r2SCAN+U run on Cs3Fe2W9O30 [P1] (remark: the magnetic order is undecided) finished: largest site-resolved magnetic moment = 3.94 μB, magnetization = 0.02 T, FM stabilisation energy against the most favourable competing order = -8 meV per magnetic atom
r2SCAN+U run on HgZnCrCl4 [I-4] finished: largest site-resolved magnetic moment = 3.33 μB, magnetization = 0.00 T, FM stabilisation energy against the most favourable competing order = -80 meV per magnetic atom
r2SCAN run on Rb2BaCrSe4 [Fmm2] finished: largest site-resolved magnetic moment = 2.05 μB, magnetization = 0.00 T, FM stabilisation energy against the most favourable competing order = -3 meV per magnetic atom
r2SCAN run on ZrIrP [P-62m] finished: largest site-resolved magnetic moment = 0.05 μB, magnetization = 0.02 T, magnitude of the spin polarisation of the Fermi-level density of states = 25 %, FM stabilisation energy against the most favourable competing order = 0.0 meV per magnetic atom
r2SCAN+U run on RbPdCrF6 [F-43m] finished: largest site-resolved magnetic moment = 2.48 μB, magnetization = 0.42 T, FM stabilisation energy against the most favourable competing order = 22 meV per magnetic atom
r2SCAN run on Mn3S4 [I41/amd] finished: largest site-resolved magnetic moment = 4.07 μB, magnetization = 0.00 T
r2SCAN run on EuBeSi [I4_1md] finished: largest site-resolved magnetic moment = 6.71 μB, magnetization = 1.44 T, magnitude of the spin polarisation of the Fermi-level density of states = 61 %, FM stabilisation energy against the most favourable competing order = 49 meV per magnetic atom
PBE+U run on Fe2SiO4F [C2/c] finished: largest site-resolved magnetic moment = 3.86 μB, magnetization = 0.00 T, FM stabilisation energy against the most favourable competing order = -25 meV per magnetic atom